Q: What does r2SCAN ΔSCF on r2SCAN+rVV10 geometries give for a surface Zr atom (bonded to 6 O, and to N of the adsorbate; 1.4 Å below the adsorbate-free surface's top heavy atom; one of 2 alike) beside intact adsorbed Ti(NMe2)4 on hydroxylated m-ZrO2(-111) at a bridging OH coverage of 4.5 nm⁻² (adsorption density 0.75 nm⁻²) (remark: its lab check passed, but had no case like this; a bond of the surface opens; less sure for a transition metal in a compound)?
A: The core-level Zr 3d5/2 binding-energy shift (relative to the substrate's own line) is -0.28 eV, the initial-state part of the Zr 3d5/2 shift (relative to the substrate's own line) is -0.27 eV and the final-state (screening) part of the Zr 3d5/2 shift (relative to the substrate's own line) is -0.01 eV.

Task: estimate the r2SCAN ΔSCF on r2SCAN+rVV10 geometries result for a Zr atom (bonded to 4 N, and to O of the surface) of intact adsorbed Zr(NEtMe)4 on dried amorphous SiO2, with strained, exposed Si and 1.4 free OH per nm² (coverage 0.69 per nm²) (remark: not checked against measurements; one small patch, and a learned potential made the glass; the surface is metastable, as it has a lower form; at best metastable, as a reacted form is lower; less sure for a transition metal in a compound).
Answer: core-level Zr 3d5/2 binding-energy shift (relative to Zr bonded to 4 N in gaseous Zr(NEtMe)4) 1.03 eV, initial-state part of the Zr 3d5/2 shift (relative to Zr bonded to 4 N in gaseous Zr(NEtMe)4) 1.61 eV and final-state (screening) part of the Zr 3d5/2 shift (relative to Zr bonded to 4 N in gaseous Zr(NEtMe)4) -0.58 eV

Q: What does PBEsol ΔSCF on r2SCAN+rVV10 geometries give for a Zr atom (in C6H18N3Zr; bonded to 3 N, and to F of the surface) of reacted Zr(NMe2)4 (split into C6H18FN3Zr (with F from the slab, with no bond to the surface) and C2H6N (on Si)) on β-Si3N4(0001) with 6.0 F and 6.0 NH per nm² (coverage 0.67 per nm²) (remark: not checked against measurements; other products may be lower; less sure for a transition metal in a compound)?
A: The core-level Zr 3d5/2 binding-energy shift (relative to Zr bonded to 4 N in gaseous Zr(NMe2)4) is 0.78 eV.